{"formula": "Mg3HgTe2Se2", "sg": "Cmm2", "xc": "LDA (VWN)", "remark": "doubtful: it includes the strain energy of another functional's geometry", "energy of mixing from Mg3HgTe4 and Mg3HgSe4 in the P-43m structure [meV/atom]": 14.03}
{"formula": "Mg3HgTeSe3", "sg": "R3m", "xc": "LDA (VWN)", "remark": "doubtful: it includes the strain energy of another functional's geometry", "energy of mixing from Mg3HgTe4 and Mg3HgSe4 in the P-43m structure [meV/atom]": 11.82}